DFT results

* CsNaWS4 [P21/m]: r²SCAN+rVV10 E(VB) − E(VB−1) 0.02 eV
* MgMn$_{2}$Fe$_{2}$(PO$_{4}$)$_{4}$ [P1, #1]: r²SCAN+U shifted to the HSE06 gap real part of the refractive index at 589 nm with the electric field 39° off the a axis 1.69, refractive index at 589 nm in a direction 34° from the b axis 1.80, refractive index at 42° from [001] at a wavelength of 589 nm 1.84
* Na2CaNpO4 [P2/m]: r²SCAN m*$_{DOS}$ (electrons) 2.4 m0, effective density of states in the conduction band at room temperature 9.6e+19 per cm³, energy difference from the first conduction band to the next with the same spin 0.51 eV, exchange splitting between the conduction band minima of the two spin channels 0.33 eV, hole effective mass m$_{p}$* 6.5 m0, density-of-states mass m$_{d}$* for holes 7.0 m0
* Ba$_{3}$Bi$_{2}$ThO$_{9}$ [P$\bar{3}$m1, #164]: r²SCAN Ba 5p orbital occupancy per atom 5.9, occupied Ba 5p band center relative to the Fermi level -13.56 eV, Bi 6s orbital occupancy per atom 1.4, occupied Bi 6s band center relative to the Fermi level -9.23 eV, Bi 6p orbital occupancy per atom 1.2, occupied Bi 6p band center relative to the Fermi level -5.41 eV
* Ca$_{16}$Fe$_{5}$Ti$_{11}$O$_{47}$ [P1, #1]: r²SCAN+U μ$_{0M}$ 0.065 T, spin polarization ratio at the Fermi level 40 %
* WMoNi$_{2}$ [Pm, #6]: r²SCAN imaginary part of the interband dielectric function at 0.5 eV 76, imaginary part of the interband dielectric function at 0.75 eV 61, imaginary part of the interband dielectric function at 1 eV 45, imaginary part of the interband dielectric function at 1.25 eV 37, imaginary part of the interband dielectric function at 1.5 eV 33, imaginary part of the interband dielectric function at 2 eV 30
* CaCo$_{5}$Ge$_{3}$ [Cmcm, #63]: r²SCAN resistivity × MFP, worst axis 38.0 ×10⁻¹⁶ Ω m², transport spin polarisation 58 %
* MgGa$_{2}$SnN$_{4}$ [I$\bar{4}$2m, #121]: r²SCAN mean Bader charge on magnesium atoms 1.69 e, mean Bader charge on gallium atoms 1.63 e, mean Bader charge on tin atoms 1.97 e, mean Bader charge on nitrogen atoms -1.73 e
* SrPb2Br6·5H2O [C2/c]: r²SCAN shifted to the HSE06 gap + SOC refractive index at 589 nm for light polarized along b 2.05, refractive index n for 589 nm light polarised nearly normal to the b–c plane 2.07, refractive index at 6° from [001] at a wavelength of 589 nm 2.09
* Cs3NbCl8 [P63mc]: r²SCAN+rVV10 K/G 2.59, longitudinal sound velocity 2.57 km s⁻¹, shear wave velocity 1.30 km s⁻¹, Debye-averaged speed of sound 1.45 km s⁻¹, Debye temperature T$_{D}$ 136 K, minimum lattice thermal conductivity κ$_{min}$ 0.28 W m-1 K-1
* Ca$_{2}$BiAs$_{2}$ [P4/mbm, #127]: r²SCAN+rVV10 Bader volume averaged over Ca sites 14.2 Å^3, Bader volume averaged over Bi sites 32.8 Å^3, Bader volume averaged over As sites 32.7 Å^3
* Zr$_{6}$PtGe$_{2}$ [P$\bar{6}$2m, #189]: r²SCAN zirconium 4d density of states at the Fermi energy per eV per zirconium atom 1.05, platinum 5d density of states at the Fermi energy per eV per platinum atom 0.23, germanium 4s density of states at the Fermi energy per eV per germanium atom 0.008, germanium 4p density of states at the Fermi energy per eV per germanium atom 0.14
* LiBaPuTe$_{3}$ [Cmcm, #63]: r²SCAN+rVV10 Bader volume averaged over Li sites 3.8 Å^3, Bader volume averaged over Ba sites 29.2 Å^3, Bader volume averaged over Pu sites 23.2 Å^3, Bader volume averaged over Te sites 47.4 Å^3
* Co$_{2}$Ti$_{3}$W(PO$_{4}$)$_{6}$ [R3, #146]: r²SCAN+U shifted to the HSE06 gap calculated E$_{onset}$ − E$_{g}$ 0.00 eV, direct-transition absorption onset at α = 10 × 10⁴ cm⁻¹ 1.61 eV, ideal solar cell efficiency for a 0.5 μm thick absorber with direct absorption only 26.2 %
* Sr2Ag4InGa3 [P-4m2]: r²SCAN heat of formation -0.32 eV/atom
* Sr$_{2}$Ni$_{2}$Au [Immm, #71]: r²SCAN shortest Ni–Ni bond length 2.50 angstrom, minimum nickel–gold bond distance d$_{min}$ 2.64 angstrom, minimum strontium–nickel bond distance d$_{min}$ 3.10 angstrom